When a Zn atom (bonded to 4 O; 2.64 Å from the defect) at an O vacancy (charge +2; the missing O was bonded to 2 In and 1 Zn; nearest metals In at 2.1 Å, Zn at 2.2 Å, In at 2.3 Å, Zn at 2.6 Å and Zn at 3.2 Å) in amorphous In-Zn oxide (In:Zn = 1:2) is calculated with HSE06 on r²SCAN geometries (remark: such values missed their lab check; a learned potential made the glass), the quadrupole coupling C_Q of ⁶⁷Zn is 28.4 MHz.

We ran LAK on r²SCAN geometries on a Zn atom (bonded to 4 O; 3.90 Å from the defect) at an O vacancy with one H 2.9 Å away (charge -1; as H on metal; the missing O was bonded to 1 Ga and 3 Zn; the metals nearest to the vacant site are Zn at 1.7 Å, Ga at 1.7 Å, Zn at 1.7 Å, Zn at 2.6 Å and Zn at 2.9 Å) in amorphous indium gallium zinc oxide with an atomic ratio of In:Ga:Zn = 1:3:6 (remark: such values missed their lab check; a learned potential made the glass; metals trap two of the electrons, and in HSE06 such forms are almost never as stable as charge +1; the sign means little, as η is near 1) and found that its quadrupole coupling C_Q of ⁶⁷Zn is 18.4 MHz.

When a Zn atom (bonded to 4 O at 1.91 to 2.03 Å) in amorphous indium gallium zinc oxide with an atomic ratio of In:Ga:Zn = 2:1:2 (quenched structure 7, no defects) is calculated with LAK on r²SCAN geometries (remark: such values missed their lab check; a learned potential made the glass), the quadrupole coupling C_Q of ⁶⁷Zn is 28.4 MHz.

When a Zn atom (bonded to 5 O; to 4 O without the defect; 2.50 Å from the defect) at interstitial H (charge -1; as a hydroxyl; nearest metals Ga at 2.2 Å, Zn at 2.5 Å, Ga at 2.5 Å, Ga at 2.7 Å and Ga at 3.1 Å) in amorphous gallium zinc oxide with an atomic Ga:Zn ratio of 5:1 is calculated with r2SCAN (remark: such values missed their lab check; a learned potential made the glass; metals trap two of the electrons; includes a lasting rearrangement of the glass), the quadrupole coupling C_Q of ⁶⁷Zn is 21.9 MHz and the field-gradient asymmetry η is 0.52.

When a Zn atom (bonded to 4 O at 1.92 to 2.07 Å) in amorphous indium zinc oxide with an atomic In:Zn ratio of 1:3 (quenched structure 6, no defects) is calculated with r²SCAN with semicore states (remark: such values missed their lab check; a learned potential made the glass), the quadrupole coupling C_Q of ⁶⁷Zn is -22.8 MHz.

We ran r²SCAN with semicore states on a Zn atom (bonded to 4 O at 1.89 to 2.34 Å) in amorphous indium gallium zinc oxide with an atomic ratio of In:Ga:Zn = 2:3:1 (quenched structure 3, no defects) (remark: such values missed their lab check; a learned potential made the glass) and found that its quadrupole coupling C_Q of ⁶⁷Zn is 29.9 MHz.

We ran LAK on r²SCAN geometries on a Zn atom (bonded to 5 O at 1.89 to 2.41 Å) in amorphous indium gallium zinc oxide with an atomic ratio of In:Ga:Zn = 2:1:3 (quenched structure 4, no defects) (remark: such values missed their lab check; a learned potential made the glass) and found that its quadrupole coupling C_Q of ⁶⁷Zn is -22.3 MHz.

We ran HSE06 on r²SCAN geometries on a Zn atom (bonded to 4 O; 3.94 Å from the defect) at interstitial H (charge -1; as H on metal; nearest metals Ga at 1.6 Å, In at 2.2 Å, Zn at 2.6 Å, Zn at 2.7 Å and Ga at 3.6 Å) in amorphous In-Ga-Zn oxide (In:Ga:Zn = 1:1:2) (remark: such values missed their lab check; a learned potential made the glass; usually not the lowest form at this charge; includes a lasting rearrangement of the glass) and found that its quadrupole coupling C_Q of ⁶⁷Zn is -19.8 MHz.

We ran HSE06 on r²SCAN geometries on a Zn atom (bonded to 3 O and 1 H; to 4 O without the defect; 1.91 Å from the defect) at an O vacancy holding one H (charge +1; as H on metal; the missing O was bonded to 2 Ga and 1 Zn; nearest metals Ga at 2.1 Å, Zn at 2.3 Å, Ga at 2.4 Å, Ga at 3.0 Å and Zn at 3.2 Å) in amorphous gallium zinc oxide with an atomic Ga:Zn ratio of 1:2 (remark: such values missed their lab check; a learned potential made the glass; includes a lasting rearrangement of the glass; the sign means little, as η is near 1) and found that its quadrupole coupling C_Q of ⁶⁷Zn is -35.8 MHz.

When a Zn atom (bonded to 4 O; to 5 O without the defect; 2.42 Å from the defect) at an O vacancy (charge +2; the missing O was bonded to 1 In, 2 Ga and 1 Zn; nearest metals In at 2.2 Å, Ga at 2.3 Å, Ga at 2.3 Å, Zn at 2.4 Å and Ga at 3.2 Å) in amorphous indium gallium zinc oxide with an atomic ratio of In:Ga:Zn = 1:2:1 is calculated with r2SCAN (remark: such values missed their lab check; a learned potential made the glass; includes a lasting rearrangement of the glass), the quadrupole coupling C_Q of ⁶⁷Zn is -23.2 MHz and the field-gradient asymmetry η is 0.47.

We ran LAK on r²SCAN geometries on a Zn atom (bonded to 4 O; 2.53 Å from the defect) at interstitial H (charge +1; as a hydroxyl; nearest metals Zn at 2.5 Å, In at 2.6 Å, In at 2.7 Å, In at 2.9 Å and In at 3.1 Å) in amorphous indium zinc oxide with an atomic In:Zn ratio of 5:1 (remark: such values missed their lab check; a learned potential made the glass) and found that its quadrupole coupling C_Q of ⁶⁷Zn is 36.7 MHz.

When a Zn atom (bonded to 4 O; 3.46 Å from the defect) at an O vacancy (charge +2; the missing O was bonded to 2 In, 1 Ga and 1 Zn; nearest metals Zn at 2.2 Å, Ga at 2.3 Å, In at 2.5 Å, In at 2.5 Å and Ga at 3.2 Å) in amorphous indium gallium zinc oxide with an atomic ratio of In:Ga:Zn = 4:1:1 is calculated with HSE06 on r²SCAN geometries (remark: such values missed their lab check; a learned potential made the glass; includes a lasting rearrangement of the glass), the quadrupole coupling C_Q of ⁶⁷Zn is -13.6 MHz.

We ran r²SCAN with semicore states on a Zn atom (bonded to 4 O at 1.90 to 2.01 Å) in amorphous indium gallium zinc oxide with an atomic ratio of In:Ga:Zn = 5:1:3 (quenched structure 5, no defects) (remark: such values missed their lab check; a learned potential made the glass) and found that its quadrupole coupling C_Q of ⁶⁷Zn is -17.9 MHz.

We ran LAK on r²SCAN geometries on a Zn atom (bonded to 4 O; 3.55 Å from the defect) at an O vacancy with one H 2.5 Å away (charge -1; as H on metal; the missing O was bonded to 2 Ga and 2 Zn; the metals nearest to the vacant site are Zn at 1.6 Å, Ga at 2.1 Å, Ga at 2.2 Å, Zn at 2.4 Å and Ga at 3.6 Å) in amorphous gallium zinc oxide with an atomic Ga:Zn ratio of 2:1 (remark: such values missed their lab check; a learned potential made the glass; metals trap two of the electrons) and found that its quadrupole coupling C_Q of ⁶⁷Zn is 28.4 MHz.

We ran LAK on r²SCAN geometries on a Zn atom (bonded to 4 O; 3.60 Å from the defect) at interstitial H (charge -1; as H on metal; nearest metals Ga at 1.5 Å, Ga at 2.7 Å, Ga at 2.8 Å, Ga at 3.2 Å and Zn at 3.3 Å) in amorphous InGaZnO4 with a low mass density of 5.53 g cm⁻³ (remark: such values missed their lab check; a learned potential made the glass; usually not the lowest form at this charge; includes a lasting rearrangement of the glass) and found that its quadrupole coupling C_Q of ⁶⁷Zn is -11.8 MHz.

When a Zn atom (bonded to 4 O at 1.91 to 2.08 Å) in amorphous indium zinc oxide with an atomic In:Zn ratio of 1:5 (quenched structure 3, no defects) is calculated with LAK on r²SCAN geometries (remark: such values missed their lab check; a learned potential made the glass; the sign means little, as η is near 1), the quadrupole coupling C_Q of ⁶⁷Zn is 15.0 MHz.